Computed values

Within r2SCAN, Ti substituting for Ni at the Σ3 (111)[1-10] symmetric tilt grain boundary in CsCl-type NiAl (boundary loaded with 1.76 solute atoms per nm²) is found to have a minimum Ti–Al separation of 2.60 angstrom, a minimum Ti–Ni separation of 2.64 angstrom, a Ti solute Bader net charge of 1.10 e and a segregation-induced normal expansion of the grain boundary, relative to the undecorated boundary of 0.07 angstrom.
The etch step (*O)2SiF2 + HF(g) → (*O)SiF3 + *OH (HF breaking the Si-O back bond, with a neighbouring group of the surface as the proton's relay; once the site has reacted with 1 HF) on amorphous SiO2 with 1.4 free OH per nm² (at the Si that starts bonded to F at 1.58, F at 1.58, O at 1.59 and O at 1.60 Å, whose 1.60 Å bond breaks, 1.45 nm² cell) was studied in HSE06-D3(BJ)//r²SCAN+rVV10 with a ωB97M-V cluster correction (remark: not checked against measurements; one patch of a glass that a learned potential made; one site of one small amorphous model; the surface is metastable, as it has a lower form), where its pre-reaction adsorption energy (negative = favorable) equals -0.43 eV.
Co on La's site in hexagonal La2O3 (space group P-3m1) (net spin 4 μB at charge 0 and 3 μB at charge -1) was studied in HSE06 + one-dimensional multiphonon theory (remark: depends on where the coupling is taken; such values missed their lab check badly, and real capture can be far faster), where its direct non-radiative multiphonon capture cross-section for electrons at 300 K, defect initially in charge state 0 equals 2.1e-22 cm², its direct non-radiative multiphonon capture cross-section for electrons at 150 K, defect initially in charge state 0 equals 1.3e-23 cm², its direct non-radiative multiphonon capture cross-section for electrons at 450 K, defect initially in charge state 0 equals 3.7e-21 cm², its electron trapping coefficient at 300 K via direct multiphonon emission, trap charge state 0 prior to capture equals 2.4e-15 cm³/s and its activation energy of the electron capture cross-section near 300 K, charge state 0 equals 0.16 eV.
Within r²SCAN on HSE06 geometries, substitutional Mn on the Al site in aluminium nitride (charge +1, spin 3/2, about Cs symmetry, nucleus: Al with 4 N at 1.87 to 1.93 Å, 3.15 Å from the atom with the most spin, mean of 2 alike) is found to have a ²⁷Al CQ of 4.15 MHz and a Voronoi spin population of the atom of 0.011 electrons.